{"formula": "Zr5Al2Sb", "sg": "Fmmm, #69", "case": "bismuth substituting for antimony, 1 in 4", "xc": "PBEsol", "density of states within about 0.4 eV of the Fermi level [states/eV per atom]": 1.100}
{"formula": "InGaSbBi", "sg": "I212121", "xc": "AM05", "density of states within about 0.4 eV of the Fermi level [states/eV per atom]": 0.098}